Computed values

Formula	System	Functional	Remark	q_Bader of the reacting Si atom at the transition state [e]	q_Bader of the reacting O atom at the transition state [e]	q_Bader of the reacting Mo atom at the transition state [e]	q_Bader of the reacting Cl atom at the transition state [e]
a-SiO2 with a surface OH coverage of 4.1 per nm²	reaction [CHO2]* + MoCl5 → Cl* + [CHO2]MoCl4 at a full inhibitor layer of HCOOH (bound by HCOOH + OH* → CHO2* + H2O; 4.1 per nm²), surface cell area 1.45 nm²	r2SCAN+rVV10	an unconfirmed saddle; one patch of a glass that a learned potential made; the slab has a lower form	3.30	-1.38	2.15	-0.69